First-principles data

At the MACE-MPA-0 (machine-learned potential) level, AuGeAs2 (C2/m) shows a shear modulus (Hill average) of 24.95 GPa, a Young's modulus (Hill average) of 65.15 GPa, a Poisson's ratio (Hill average) of 0.305, a longitudinal speed of sound in a polycrystal of 3.280 km/s, a transverse speed of sound in a polycrystal of 1.736 km/s and an elastic Debye temperature of 209.3 K.

At the SevenNet-l3i5 (machine-learned potential) level, SnPb$_{4}$S$_{4}$Se (R3m, #160) shows a shear modulus (Hill average) of 22.80 GPa, a Young's modulus (Hill average) of 59.51 GPa, an elastic constant C11 of 80.08 GPa, an elastic constant C12 of 32.61 GPa, an elastic constant C13 of 40.94 GPa and an elastic constant C33 of 68.92 GPa.